DFT results

Formula; Space group; Case; Method; d_NN(Sc) at the dislocation core, q = -1 [Å]; Löwdin atomic charge of Sc at the dislocation core (defect charge state -1) [e]; Lowest-energy site to core center distance (q = -1) [Å]; Voronoi excess volume, before segregation, of its most favourable core site at charge -1 [%]
hexagonal SiC; P6_3mc; Sc_Si at a 90° Si-core Shockley partial on the (0001) basal plane, 4H polytype, Burgers vector 1/3⟨1-100⟩, line along ⟨11-20⟩, glide plane (0001), core structure: glide set, with the double-period reconstruction, one defect per 12.3 Å of line; r²SCAN; 2.16; 1.10; 2.1; 8.1